We ran DFT-PBEsol on Fe₆Cr₂MoMn₃ in Immm and found that its mean separation ⟨d⟩ between molybdenum and its 8 closest neighbors is 2.484 Å.